compound & space group & functional & remark & bulk modulus B0 [GPa] & measured \\
\hline
PbAl2ZrO6 & P4/mmm, tetragonal & SCAN & - & 222 & - \\
IrPdSi2 & Pmn21, orthorhombic & SevenNet-0 (machine-learned potential) & doubtful: it relaxed to a cell whose proportions differ from the given one's by over 8% & 143 & - \\
CdHg2Se3 & P3m1, trigonal & Stillinger-Weber (force field) & - & 52 & - \\
Cd5S4Se & Cm & PET-OMAD-S (machine-learned potential) & - & 59 & - \\
Au & I4/mmm & PET-OMat-S (machine-learned potential) & doubtful: it relaxed to a cell whose proportions differ from the given one's by over 8% & 138 & Au (Fm-3m): bulk modulus 166 GPa (approximate) \\
SnSi3C4 & P-43m, cubic & GFN1-xTB (tight binding) & - & 191 & - \\
MgLiBi & P4/nmm, tetragonal & PET-OMat-S (machine-learned potential) & - & 36 & - \\
BaZrGa6 & P4/mmm, tetragonal & PET-OMat-S (machine-learned potential) & - & 55 & - \\
LiScN2F2 & P21/c, monoclinic & PET-MAD-S 1.6 (machine-learned potential) & - & 57 & - \\
PtSi & Fm-3m, cubic & GGA-PBE & - & 165 & - \\
chalcopyrite LiGaTe2 & - & GGA-PBEsol & - & 29 & - \\
Mg2GeSiN4 & Pc, monoclinic & PET-OMat-S (machine-learned potential) & - & 157 & - \\
TaV2N3 & P-6m2 & PET-OMat-S (machine-learned potential) & - & 338 & - \\
LaIn3 & Pm-3m & GGA-PBE & - & 50 & - \\
AlN & F-43m & GGA-PBEsol & - & 202 & AlN (wurtzite, P63mc): bulk modulus 208 GPa \\
Ga2Al4NAs5 & P3m1, trigonal & GFN1-xTB (tight binding) & doubtful: the cell is unstable against strain in DFT & 67 & - \\
GeSi9 & R3m, rhombohedral & SevenNet-0 (machine-learned potential) & - & 91 & - \\
Cd5SSe2Te2 & R3m, rhombohedral & Stillinger-Weber (force field) & - & 49 & - \\
c-Si & - & r2SCAN+rVV10 & - & 99 & bulk modulus 97.9 GPa (298 K, adiabatic, Voigt-Reuss-Hill average) \\
Sc2TeSe & P3m1, trigonal & PBE+D3(BJ) & - & 50 & - \\
NiCu & Pm-3m, cubic & GGA-PBEsol & - & 193 & - \\
AgH & P63mc, hexagonal & LDA & - & 114 & - \\
FeCoNi2 & Pmm2, orthorhombic & PET-OMat-S (machine-learned potential) & - & 176 & - \\
PtSeTe & P3m1 & PBE+D3(BJ) & - & 75 & - \\
CsInP2S6 & Imm2, orthorhombic & PET-OMat-S+D3(BJ) (machine-learned potential) & - & 13 & - \\
GaVO4 & Cmmm, orthorhombic & MACE-MPA-0 (machine-learned potential) & - & 174 & - \\
ScTi3N4 & Pm-3m, cubic & PET-OMat-S (machine-learned potential) & - & 249 & - \\
BaZnC2O6 & R-3m & MACE-MPA-0 (machine-learned potential) & - & 74 & - \\
TlAlPAs & Cc, monoclinic & PET-OMat-S (machine-learned potential) & - & 57 & - \\
Al8As7P & Pmm2, orthorhombic & PET-OMat-S (machine-learned potential) & - & 69 & - \\
Nd2Zn3Tl3 & Pmmm, orthorhombic & PET-OMat-S (machine-learned potential) & - & 50 & - \\
PdCo2Si6 & P-3m1, trigonal & SevenNet-0 (machine-learned potential) & - & 160 & - \\